At the PBEsol on HSE06 geometries level, V_Si-Sn_Ge in zinc blende SiGe (an ordered alloy, charge +1, spin 1/2, about Cs symmetry, nucleus: Si with 4 Ge at 2.39 to 2.42 Å, 6.01 Å from the atom with the most spin, mean of 2 alike) (remark: sensitive to the k-mesh; the isotropic part lacks core polarization) shows an isotropic hyperfine constant a(²⁹Si) of -3.15 MHz and an A_dip(²⁹Si) (A∥ = A_iso + 2A_dip) of -2.80 MHz.
At the r²SCAN+rVV10 level, the reaction Sc* + F* + HBr(g) → ScBr* + HF(g) at a top Sc atom (originally bonded to 6 F) on ScF3(100) at its sixfold site (1.62 nm² cell) (remark: not checked against measurements) shows a reaction energy of ligand uptake of -0.04 eV.
At the HSE06 level, Li_Al-Ca_Al in 2H-AlN (charge 0, spin 1/2, about C1 symmetry, nucleus: Al with 4 N at 1.84 to 1.99 Å, 1.99 Å from the atom with the most spin) (remark: the isotropic part lacks core polarization) shows an a_iso(²⁷Al) of -4.82 MHz and an axial part b of the aluminum-27 hyperfine interaction (A∥ = A_iso + 2b) of 1.88 MHz.
At the RPBE level, Pd (Fm-3m) (in tension along [100], other stresses relaxed) (remark: the same calculation in r2SCAN missed its lab check; in r2SCAN an instability sets in before the peak) shows an ideal strength in tension (first peak of the true stress vs. strain curve) of 20.4 GPa.